First-principles data

Q: What does r²SCAN give for a substitutional In impurity at the Ge site (In_Ge) (site 2 of 2) in La5Ge2Sb (Fmmm, #69) (1 in 8)?
A: The near-Fermi-level density of states (DOS, window half-width ≈ 0.4 eV) is 1.024 states/eV per atom.

Task: estimate the r²SCAN result for Ag8PdZnAl2 (I4mm) (far pair) (remark: doubtful).
Answer: pair interaction energy E_int (negative values indicate attraction) 0.143 eV

Task: estimate the GGA-PBEsol result for a substitutional Sr impurity at the Ba site (Sr_Ba) (7-fold site) in orthorhombic Ba2SiO4 (1 in 8).
Answer: energy of substitution -0.16 eV

Task: estimate the r2SCAN+SOC result for the (101) Cs2TcBr4I2 surface (I4/mmm, #139) (12.4 Å film) (remark: doubtful: it includes the strain energy of another functional's geometry).
Answer: E_surf 0.09 J m-2